First-principles data

1. MoF adsorbed on Mo(321) precovered with 5.4 F per nm², 1.11 nm² cell: rev-vdW-DF2 (remark: the layer rearranges into a higher form than its reference, and a lower one may exist) shortest bond from adsorbate Mo to surface Mo 2.50 Å, Mo-F bond length within the adsorbate 1.88 Å